Au3Cu2, (001) slab, t_film ≈ 13 Å, surface ∥ parent {111}_tet / DFT (LDA) (remark: doubtful) / near-Fermi-level density of states (DOS, window half-width ≈ 0.2 eV) 0.312 states/eV per atom
SrLaGe4 (100) (space group I-4m2), slab thickness = 11.2 Å / DFT-HSE06 / near-Fermi-level density of states (DOS, window half-width ≈ 0.2 eV) 0.371 states/eV per atom
Zr2RuPd (space group P4/mmm) / DFT-HSE06 / near-Fermi-level density of states (DOS, window half-width ≈ 0.2 eV) 0.658 states/eV per atom / average band velocity magnitude at E_F 4.979 10⁵ m/s
CaPdGe (010) (space group P2_1/c), slab thickness = 5.7 Å / DFT-PBEsol / near-Fermi-level density of states (DOS, window half-width ≈ 0.2 eV) 0.655 states/eV per atom
PtCu2, (001) film, about 11 Å thick / DFT-r2SCAN / near-Fermi-level density of states (DOS, window half-width ≈ 0.2 eV) 0.440 states/eV per atom
Ir3Ni, (100) slab, t ≈ 8 Å, outermost Ir atoms replaced with Be / DFT-PBEsol / near-Fermi-level density of states (DOS, window half-width ≈ 0.2 eV) 0.822 states/eV per atom
Nb2GaC MAX phase / rev-vdW-DF2 / near-Fermi-level density of states (DOS, window half-width ≈ 0.2 eV) 0.440 states/eV per atom
PdAu4In (100) (space group C2/m), slab thickness = 13.0 Å / DFT-PBEsol / near-Fermi-level density of states (DOS, window half-width ≈ 0.2 eV) 0.373 states/eV per atom
Zr4ZnGaC2 (11-20) (space group P-6m2), slab thickness = 4.9 Å / DFT-PBEsol / near-Fermi-level density of states (DOS, window half-width ≈ 0.2 eV) 0.874 states/eV per atom
V2Ni3 (space group Cmcm), (100) surface, 6.3 Å film / DFT-r2SCAN / near-Fermi-level density of states (DOS, window half-width ≈ 0.2 eV) 0.892 states/eV per atom / spin polarization near E_F 12.94 % / largest atomic spin magnetic moment 1.144 μ_B
PtAg2 (10-11) (space group P-3m1), slab thickness = 9.2 Å / MGGAC (remark: doubtful) / near-Fermi-level density of states (DOS, window half-width ≈ 0.2 eV) 0.373 states/eV per atom
VCo2Si3 (11-20) (space group R3m), slab thickness = 7.5 Å / optB86b-vdW / near-Fermi-level density of states (DOS, window half-width ≈ 0.2 eV) 0.679 states/eV per atom
HfZr2Ag (110) (space group P4/mmm), slab thickness = 8.9 Å / DFT (LDA) / near-Fermi-level density of states (DOS, window half-width ≈ 0.2 eV) 1.318 states/eV per atom
Zr3Ta2AlC2 (space group P3m1), (11-20) surface, 4.7 Å film / DFT (LDA) / near-Fermi-level density of states (DOS, window half-width ≈ 0.2 eV) 0.942 states/eV per atom
TaNi7As2 (space group I4/mmm) / DFT-HSE06 / near-Fermi-level density of states (DOS, window half-width ≈ 0.2 eV) 0.525 states/eV per atom
UCu2P2 (11-20) (space group P-3m1), slab thickness = 7.7 Å / DFT (LDA) / near-Fermi-level density of states (DOS, window half-width ≈ 0.2 eV) 1.240 states/eV per atom / spin polarization near E_F 98.27 % / largest atomic spin magnetic moment 1.970 μ_B
Y5P4S, (100) slab, approximately 9 Å thick, {310} in cubic notation / DFT-HSE06 / near-Fermi-level density of states (DOS, window half-width ≈ 0.2 eV) 0.196 states/eV per atom
Ta2Nb (10-10) (space group P-3m1), slab thickness = 4.0 Å / LDA (VWN) / near-Fermi-level density of states (DOS, window half-width ≈ 0.2 eV) 1.694 states/eV per atom
NbNiSn (space group F-43m) / mBEEF / near-Fermi-level density of states (DOS, window half-width ≈ 0.2 eV) 1.141 states/eV per atom / average band velocity magnitude at E_F 2.412 10⁵ m/s
ScPt2Zn (space group P4/mmm), (110) surface, 9.3 Å film / DFT (LDA) / near-Fermi-level density of states (DOS, window half-width ≈ 0.2 eV) 0.332 states/eV per atom
Sc3RuPt2 (space group P4/mmm) / DFT-PBEsol / near-Fermi-level density of states (DOS, window half-width ≈ 0.2 eV) 0.369 states/eV per atom / polycrystalline shear modulus in the Voigt-Reuss-Hill approximation 58.67 GPa / polycrystalline Young's modulus (Hill) 156.6 GPa / C11 220.4 GPa / C12 143.0 GPa / C13 111.2 GPa
Ta4WSe10 (space group Cm), 2D sheet, 2 ML / rVV10 / near-Fermi-level density of states (DOS, window half-width ≈ 0.2 eV) 0.550 states/eV per atom
Pt5Al (10-10) (space group P-62m), slab thickness = 16.6 Å / HSE12 / near-Fermi-level density of states (DOS, window half-width ≈ 0.2 eV) 0.508 states/eV per atom
Au2Al, (001) slab, t ≈ 11 Å, outermost Au atoms replaced with Zn / WC / near-Fermi-level density of states (DOS, window half-width ≈ 0.2 eV) 0.400 states/eV per atom